Calculated properties

A two-dimensional crystal of tin(II) oxide (SnO) (+4% uniaxial strain along the shortest lattice vector) was studied in PBE+D3(BJ), where its ionisation energy equals 5.36 eV.
A two-dimensional crystal of MoSeTe was studied in AM05 (remark: doubtful), where its ionisation energy equals 5.58 eV.
A sheet of W2S3Se was studied in HSE06@PBE (remark: doubtful), where its ionisation energy equals 5.50 eV.
Within SCAN, a two-dimensional crystal of GeBi2SeTe3 (remark: doubtful) is found to have an ionisation energy of 6.12 eV.
A two-dimensional crystal of tin(IV) oxide (SnO2) (-1% in-plane uniaxial strain perpendicular to the shortest lattice vector) was studied in rSCAN, where its ionisation energy equals 8.87 eV.
Within PBEsol, a sheet of GaS is found to have an ionisation energy of 6.31 eV.
Within LAK, a two-dimensional crystal of BiSbTe3 (remark: doubtful) is found to have an ionisation energy of 5.18 eV.
Within PBEsol, a two-dimensional crystal of diantimony trisulfide (Sb2S3) is found to have an ionisation energy of 5.82 eV.
Within HSE06, a two-dimensional crystal of hafnium(IV) sulfide (HfS2) is found to have an ionisation energy of 6.83 eV.
A two-dimensional crystal of BiSbSe3 was studied in r2SCAN (remark: doubtful), where its ionisation energy equals 5.97 eV.
Within PBE, a two-dimensional crystal of CdInAlSe4 (cadmium indium aluminum selenide) (lattice parameters set to CdInAlS4 values) (remark: doubtful) is found to have an ionisation energy of 4.50 eV.
A two-dimensional crystal of zirconium(IV) selenide (ZrSe2) was studied in r2SCAN, where its ionisation energy equals 5.85 eV.
Within HSE06, a sheet of WSeTe (remark: doubtful) is found to have an ionisation energy of 4.94 eV.
A two-dimensional crystal of Ga3Se2S was studied in PBE, where its ionisation energy equals 5.94 eV.
A sheet of Ge2SbAlS5 (+0.8% biaxial strain in its plane) was studied in HSE06 (remark: doubtful), where its ionisation energy equals 5.06 eV.
A two-dimensional crystal of GeBi2STe3 was studied in HSE06 (remark: doubtful), where its ionisation energy equals 5.46 eV.
Within LDA, a two-dimensional crystal of zirconium nitride bromide (ZrNBr) (isotropic in-plane strain of -1%) is found to have an ionisation energy of 6.50 eV.
A two-dimensional crystal of gallium monoselenide (GaSe) was studied in PW91, where its ionisation energy equals 5.87 eV.
Within PBEsol, a two-dimensional crystal of plumbous oxide (PbO) (+0.5% uniaxial strain along the shortest lattice vector) is found to have an ionisation energy of 4.69 eV.
A sheet of W3S5Te (+1.5% biaxial strain in its plane) was studied in r2SCAN (remark: doubtful), where its ionisation energy equals 5.22 eV.
Within rSCAN, a sheet of InSe (+1% uniaxial strain along a shortest lattice vector) is found to have an ionisation energy of 5.67 eV.
Within PBE+D3, a two-dimensional crystal of Sn3S4Se2 is found to have an ionisation energy of 6.21 eV.
Within PBE, a sheet of Ge2TeSe (-1% uniaxial strain along a shortest lattice vector) is found to have an ionisation energy of 4.30 eV.
A sheet of GeSe (+2.25% uniaxial strain along a shortest lattice vector, other dimensions held) was studied in LDA, where its ionisation energy equals 4.64 eV.